Ba2LuZrO6 [C2/m] was studied in PBEsol (remark: without LO-TO splitting), where its top zone-centre optical mode equals 715 cm-1. CdInAlTe4 [I-4] (on the lattice of ZnInAlTe4) was studied in PBEsol (remark: without LO-TO splitting), where its top zone-centre optical mode equals 320 cm-1. orthorhombic CrB [Cmcm, #63] (shear strain of +1.5% between the [001] and [010] directions) was studied in HSE06 (remark: without LO-TO splitting), where its top zone-centre optical mode equals 846 cm-1. L12 YAl3 was studied in HSE12 (remark: without LO-TO splitting), where its top zone-centre optical mode equals 303 cm-1. Within r2SCAN, MgGa2S3Se [P1] (remark: without LO-TO splitting) is found to have a top zone-centre optical mode of 360 cm-1. Within r2SCAN, cubic GaRhRuZr [F-43m, #216] (shear strain of +1.12% between the [110] and [001] directions) (remark: without LO-TO splitting) is found to have a top zone-centre optical mode of 219 cm-1. TaTiCN [Pmm2] was studied in PET-OMat-S (machine-learned potential) (remark: without LO-TO splitting), where its top zone-centre optical mode equals 595 cm-1. Within LDA, MoSTe [P-6m2] (remark: without LO-TO splitting) is found to have a top zone-centre optical mode of 439 cm-1. Na2MnSnI6 [R3] was studied in PET-OMat-S (machine-learned potential) (remark: without LO-TO splitting), where its top zone-centre optical mode equals 136 cm-1. HT-TiPtGe [Pnma] was studied in r2SCAN (remark: without LO-TO splitting), where its top zone-centre optical mode equals 304 cm-1. Within PBEsol, tetragonal Mg2K2PAs [P4mm, #99] (remark: without LO-TO splitting) is found to have a top zone-centre optical mode of 321 cm-1. tetragonal AuRh2Zr [P4/mmm, #123] was studied in r2SCAN (remark: without LO-TO splitting), where its top zone-centre optical mode equals 198 cm-1. Within PET-OMat-S (machine-learned potential), HfPtNiZn [F-43m] (+1% biaxial strain in the (111) plane) (remark: without LO-TO splitting) is found to have a top zone-centre optical mode of 173 cm-1. Within PBEsol, Mg2Cd4TeSSe4 [C2/m] (-2.25% biaxial strain in the (001) plane, other dimensions held) (remark: without LO-TO splitting) is found to have a top zone-centre optical mode of 262 cm-1. Within BEEF-vdW, cubic CoFeVSi [F-43m, #216] (remark: without LO-TO splitting) is found to have a top zone-centre optical mode of 334 cm-1. Within vdW-DF2, tetragonal AlCuBe2Te4 [I-42m, #121] (under 4.5 GPa) (remark: without LO-TO splitting) is found to have a top zone-centre optical mode of 463 cm-1.